Calculated properties

monoclinic PbNiCo3O8 [No. 12] by r2SCAN+U → volume 11 Å³/atom
CaCoB14 [Imma] by DFT-r2SCAN → volume 8 Å³/atom
monoclinic Sr3PdAu3 [No. 12] by DFT-r2SCAN → volume 28 Å³/atom
monoclinic Rb2Hg3I8 [No. 8] by r2SCAN+rVV10 → volume 43 Å³/atom